Calculations on an O atom (neighbours Zn at 2.00 Å (which has 4 O), In at 2.04 Å (5 O), Ga at 2.04 Å (5 O), In at 2.33 Å (5 O); 2.92 Å from the defect) at an O vacancy (charge 0; the missing O was bonded to 2 In and 2 Zn; nearest metals Zn at 1.7 Å, In at 1.9 Å, In at 2.1 Å, Zn at 2.6 Å and Zn at 3.2 Å) in amorphous phase of InGaZnO4 (270 K/ps quench) with DFT (r2SCAN) (remark: not checked against measurements; a learned potential made the glass; with the core hole its sign may differ) yield an initial-state contribution to the O 1s binding energy shift from the average over O atoms in the defect-free film of -0.14 eV and an initial-state O 1s core-level binding energy shift relative to the same atom in the defect-free structure of 0.26 eV.